{"compound": "GeH4 adsorbed on monolayer WS2 (freestanding)", "system": "associative (non-dissociative) adsorption at 0.72 nm⁻²", "method": "r2SCAN+rVV10", "remark": "not checked against measurements", "binding energy to the surface (negative if bound) [eV]": -0.18}
{"compound": "clean AlN(10-10) surface", "system": "etch step *NH2 + *NH → *N + NH3(g) (NH3 forming from NH2 and a neighbouring NH; once the site has reacted with 3 HBr), lateral cell size: 0.93 nm²", "method": "HSE06-D3(BJ)//r2SCAN+rVV10", "calculated thin-slab energy gap at the reaction saddle point, taking surface states into account [eV]": 3.61, "calculated electronic band gap of the thin slab model at the end of the step, including surface states, with any evolved gas removed [eV]": 3.25, "vacuum-referenced energy of the slab's highest occupied state after reaction and desorption of any volatile product [eV]": -7.44, "lowest unoccupied energy level of the slab relative to vacuum after the reaction step and removal of any gaseous product [eV]": -4.19}
{"compound": "GaN", "space_group": "P63mc", "system": "Co on Ga's site at the threading screw (c-type) dislocation, Burgers vector [0001], line along [0001], lowest core structure found, one defect per 10.4 Å of line", "method": "HSE06 on r2SCAN geometries", "remark": "not checked against measurements", "thermodynamically stable defect charge state at the core, midgap Fermi level [e]": 0.00, "thermodynamically stable defect charge state in bulk, midgap Fermi level [e]": -1, "charge transition level ε(+1/0) at the dislocation core, relative to the bulk VBM [eV]": 1.54, "charge transition level ε(0/-1) at the dislocation core, relative to the bulk VBM [eV]": 2.46, "ε(+1/0) − E_VBM in the bulk [eV]": 0.08, "ε(0/-1) − E_VBM in the bulk [eV]": 1.48}
{"compound": "low-cristobalite SiO2 (101) facet terminated by single silanols at 4.9/nm²", "system": "C atom (in a molecule with no bond to the surface; bonded to 3 H and O; one of 3 alike) of intact adsorbed B(OMe)3, surface coverage 0.61 nm⁻²", "method": "PBEsol ΔSCF on r2SCAN+rVV10 geometries", "remark": "not checked against measurements", "core-level C 1s binding-energy shift (relative to C bonded to 3 H and O in gaseous B(OMe)3) [eV]": 0.14}
{"compound": "cubic diamond (C)", "system": "gold on a lattice site (Au_C), charge 0, spin 3/2, about Td symmetry, nucleus: C with 4 C at 1.49 to 1.56 Å, 2.59 Å from the atom with the most spin, mean of 12 alike", "method": "HSE", "¹³C Fermi contact term a [MHz]": -4.06, "¹³C anisotropic hyperfine parameter b (A∥ = a + 2b) [MHz]": 0.53, "spin-up minus spin-down electron count in the atom's Voronoi cell [electrons]": 0.009, "integrated s spin density inside the atomic PAW sphere [electrons]": -0.002, "N_p↑ − N_p↓ in the atom's PAW sphere [electrons]": -0.007}
{"compound": "GaAlAs2 (P-4m2) with Zn on 3.12% of the Ga sites (3.4×10²⁰ cm⁻³)", "system": "ordered alloy, periodic array of neutral dopants, at the undoped r2SCAN lattice, no spin-orbit coupling", "method": "LAK on r2SCAN geometries", "remark": "not checked against measurements", "Fermi velocity relative to that of the undoped band, corrected for supercell zone folding": 0.96, "Bloch spectral weight of the unfolded band at the Fermi level E_F [%]": 91, "zinc admixture in the band at the Fermi energy [%]": 2.4, "host band weight on the substitution site before doping (at the Fermi surface) [%]": 0.5}
{"compound": "B diffusion along the coincidence interface of Ru(0001) with Si-terminated 3C-SiC(111)", "system": "4:3 surface unit cells, twist angle 30°, in-plane strain in SiC of 1.4% and 1.4%", "method": "RPBE", "remark": "the same calculation in r2SCAN missed its lab check; an idealized interface", "solute segregation energy from the preferred site in bulk ruthenium (negative for binding) [eV]": -1.30}
{"compound": "reaction Al(CH3CH(CH2)CH3)3(g) + Ru(dmbd)(CO)3(g) → RuAl(s) + dmbd(g) + 3 CH3C(CH2)CH3(g) + 3 CO(g) + 3/2 H2(g)", "system": "dmbd: 2,3-dimethylbutadiene", "method": "ωB97M-V with measured sublimation enthalpies and rev-vdW-DF2's formation energy of the solid", "remark": "this method missed its lab check", "reaction enthalpy at 298 K [eV]": 2.21}
{"compound": "4H-SiC", "system": "complex formed by a titanium-on-silicon substitution and a magnesium-on-silicon substitution (Ti_Si–Mg_Si), kk configuration on Si sites, total magnetic moment 2 μ_B for q = 0 and 1 μ_B for q = -1", "method": "r²SCAN", "remark": "the spin is unsure; this method missed its lab check", "(0/-) acceptor level above the valence band [eV]": 0.38, "(0/-) acceptor level below the conduction band [eV]": 2.23}
{"compound": "activated complex in the gas-phase protolytic reaction between GeCl4 and HN(CH3)2 that yields GeCl3N(CH3)2 and HCl", "system": "on the S = 0 spin surface", "method": "ωB97X-D3(BJ)", "modulus of the imaginary frequency ω‡ [cm⁻¹]": 92, "q_Hirshfeld (first reactant fragment) [e]": -0.30}
{"compound": "Si", "system": "complex formed by a silicon interstitial and platinum on a lattice site (Si_i–Pt_Si), total magnetization (μB): 1 for q = +1, 0 for q = 0", "method": "HSE06 + one-dimensional multiphonon theory", "remark": "it has rearranged away from the named sites; from an extrapolated curve; near or past the s-wave limit, so it only shows fast capture; such values missed their lab check badly, and real capture can be far faster", "hole capture cross-section σ_p at 150 K via direct multiphonon emission, defect charge q = 0 before capture [cm²]": 3.1e-14}
{"compound": "Ti(0001) with 0.8 Cl per nm² on its terrace", "system": "etch step *TiCl3 + *Cl → TiCl4(g) (the Ti is an adatom, and takes Cl from the terrace), 1.19 nm² cell", "method": "r2SCAN+rVV10", "remark": "not checked against measurements; r2SCAN+rVV10's magnetism here may be an artefact", "reaction energy with the separated products as the final state [eV]": 5.58, "reaction energy to the adsorbed product in its most stable configuration found [eV]": 0.33, "product desorption energy from the most stable adsorption geometry found [eV]": 5.25}
{"compound": "Si0.5Ge0.5(100)-(2×1), with one F on each dimer atom", "system": "etch step (*Si)GeF3 + F2(g) → *SiF + GeF4(g) (F2 breaking the last Ge-Si back bond; once the site has reacted with 2 F2), initial bond lengths at one Ge site: Ge–F 1.70, 1.74, 1.75 Å, Ge–Si 2.38 Å, cell area 1.22 nm²", "method": "HSE06-D3(BJ)//r2SCAN+rVV10", "remark": "not checked against measurements; one random arrangement of the alloy", "initial-state adsorption energy E_ads (negative values indicate binding) [eV]": -0.04}
{"compound": "amorphous gallium-zinc oxide (1:2 Ga:Zn)", "system": "O atom (bonded to 1 Ga and 2 Zn at 1.80 to 1.95 Å), pristine, quenched model 4", "method": "LAK on r2SCAN geometries", "remark": "such values missed their lab check; a learned potential made the glass", "¹⁷O quadrupole coupling C_Q (eQV_zz/h) [MHz]": 4.54}
{"compound": "Ir(111), with a quarter layer of O in fcc hollows (2×2)", "system": "C atom (in C2H6ClSi; bonded to 3 H and Si; one of 2 alike) of reacted SiMe2Cl2 (split into C2H6ClSi (on Ir and O) and Cl (on Ir)), coverage 0.98 per nm²", "method": "RPBE ΔSCF on r2SCAN+rVV10 geometries", "remark": "not checked against measurements; other products may be lower", "core-level C 1s binding-energy shift (relative to C bonded to 3 H and Si in gaseous SiMe2Cl2, after adding the adsorbate-free surface's work function) [eV]": -1.28}
{"compound": "transition state for gas-phase ligand exchange between IrCl(CO)3 and Al(C2H5)3 to give Ir(C2H5)(CO)3 and Al(C2H5)2Cl", "system": "on the S = 0 spin surface", "method": "ωB97X-D3(BJ)", "modulus of the imaginary frequency ω‡ [cm⁻¹]": 41, "q_Hirshfeld (first reactant fragment) [e]": 0.12}